HSE06-D3(BJ)//r²SCAN+rVV10 run on amorphous SiO₂ with 4.1×10¹⁴ OH/cm², reaction O-H* + MoCl5 → O-MoCl4* + HCl at a full inhibitor layer of bis(dimethylamino)dimethylsilane (bound by SiMe2(NMe2)2 + H* → SiC4H12N* + C2H7N; 2.1 per nm²), less one molecule per cell,, 1.45 nm² of surface per supercell (remark: not checked against measurements; one patch of a glass that a learned potential made; the reference layer relaxed to a lower form; the slab has a lower form) finished: transition-state energy (relative to the separated reactants) = 0.06 eV, activation barrier (from the adsorbed state) = 0.88 eV, shift of the transition-state energy by the inhibitor (inhibited less uninhibited surface, each at its best site) = 0.56 eV, reaction energy (from the separated reactants to the adsorbed products) = -0.51 eV, reaction energy (from the separated reactants to the separated products) = -0.17 eV
RPBE//r²SCAN+rVV10 run on MnCl2(10-14), reaction Mn* + 2 Cl* + pyridine(g) → Mn vacancy + MnCl2(py)(g) (py = pyridine) at a top Mn atom (originally bonded to 5 Cl), 1.58 nm² cell (remark: not checked against measurements) finished: overall reaction energy per atom removed = 0.21 eV
scalar-relativistic r²SCAN run on an isolated pair of neutral Y and La atoms, lowest electronic state found finished: highest occupied orbital energy (1.4 Å apart) = -3.53 eV, highest occupied orbital energy (1.5 Å apart) = -3.54 eV, highest occupied orbital energy (1.6 Å apart) = -3.05 eV, highest occupied orbital energy (1.8 Å apart) = -2.50 eV, highest occupied orbital energy (2 Å apart) = -2.49 eV, highest occupied orbital energy (2.2 Å apart) = -2.70 eV
PBEsol on r²SCAN+rVV10 geometries run on substrate-free HfO₂ film 6 cation layers thick, cut parallel to the (1̄11) plane of the monoclinic P21/c crystal, bare, defects per 44 Å²: 2 Sm on Hf and 1 V_O, dopant position: cation layer 2 (surface = 1) (remark: the same calculation in r2SCAN+rVV10 missed its lab check) finished: segregation energy from the film's middle (negative if favorable) = -0.373 eV per Sm